Ti₁₂NiAl₃ (P4/mmm, No. 123), Ge_Al (site 2 of 2), site fraction 1/6 / DFT-HSE06 / DOS near EF (about ±0.4 eV): 0.833 states/eV per atom
SnPt₃Se₈ (P-3m1, No. 164) / DFT (LDA) / DOS near EF (about ±0.4 eV): 0.207 states/eV per atom
InSbTe₂, Se_Te (5-fold site) in a sheet, site fraction 1/16 / v2-sregTM / DOS near EF (about ±0.4 eV): 0.297 states/eV per atom
CuAl₂O₄ spinel, Nb_Al, site fraction 1/8 / DFT-r2SCAN / DOS near EF (about ±0.4 eV): 0.253 states/eV per atom / spin polarization near the Fermi level: -92.72 % / net spin magnetization integrated over the cell: 2 μ_B / largest on-site spin moment: 0.465 μ_B
rhombohedral V₂O₃ / TM / DOS near EF (about ±0.4 eV): 0.582 states/eV per atom / spin polarization near the Fermi level: 76.64 % / largest on-site spin moment: 1.859 μ_B [lab value: ordered moment = 1.2 μB (for V)]
MoVS₂Se₂ (Pm, No. 6) / DFT (LDA) / DOS near EF (about ±0.4 eV): 0.348 states/eV per atom / spin polarization near the Fermi level: -5.11 % / largest on-site spin moment: 0.689 μ_B
Ca₂GaBi₄ (I4/mmm, No. 139), v_Ca⁰, 28-atom simulation cell / DFT-r2SCAN / DOS near EF (about ±0.4 eV): 0.439 states/eV per atom
Nb₂MoRu₄Ag (P4/mmm, No. 123) / DFT-HSE06 / DOS near EF (about ±0.4 eV): 0.539 states/eV per atom
MoAl₂ (Cmcm, No. 63), Oᵢ⁰, 36-atom simulation cell / HISS / DOS near EF (about ±0.4 eV): 0.148 states/eV per atom
γ2-Mn₅Al₈ (R3m, No. 160), Cu_Mn (next to 7 Al and 5 Mn), site fraction 1/10 / DFT-r2SCAN / DOS near EF (about ±0.4 eV): 0.475 states/eV per atom / spin polarization near the Fermi level: -24.88 % / net spin magnetization integrated over the cell: 24.92 μ_B / largest on-site spin moment: 3.370 μ_B
La₆CoTe₂ (P31m, No. 157), Sr_La (13-fold site), site fraction 1/18 / DFT-r2SCAN / DOS near EF (about ±0.4 eV): 1.018 states/eV per atom
AlB2 (P6/mmm) / OFR2 / DOS near EF (about ±0.4 eV): 0.126 states/eV per atom
Zn3Al5 (R-3m) / WC / DOS near EF (about ±0.4 eV): 0.361 states/eV per atom
Zr₂C (P-3m1, No. 164), v_C⁰, 27-atom simulation cell / DFT-PBEsol / DOS near EF (about ±0.4 eV): 0.886 states/eV per atom
Sc₅Ga₂Te (Fmmm, No. 69), Zn_Ga, site fraction 1/8 / AM05 / DOS near EF (about ±0.4 eV): 1.162 states/eV per atom
monoclinic TaTe₂ (C2/m, No. 12), Sn_Te (site 1 of 3), 2.78% Sn doping / HSE06+D3(BJ) / DOS near EF (about ±0.4 eV): 0.286 states/eV per atom